We ran PBE+D3(BJ) on ZnSe (P4/nmm) (+1.5% biaxial strain in the (001) plane) and found that its min. optical phonon freq. at Γ (imag. as negative) is 77.38 cm^-1 and its average electronic part of the relative permittivity is 7.855. Experimentally, unstrained ZnSe (F-43m) has an electronic permittivity of 6.1 (300 K).

We ran r2SCAN on LuAuSn (F$\bar{4}$3m) (at 1 GPa) and found that its min. optical phonon freq. at Γ (imag. as negative) is 134.3 cm^-1.

When Ba$_2$AgSb (Fm$\bar{3}$m) is calculated with MACE-MPA-0 (machine-learned potential), the min. optical phonon freq. at Γ (imag. as negative) is 58.33 cm^-1.

When Ga$_2$LuAlO$_6$ (R3) is calculated with SevenNet-0 (machine-learned potential), the min. optical phonon freq. at Γ (imag. as negative) is 128.8 cm^-1.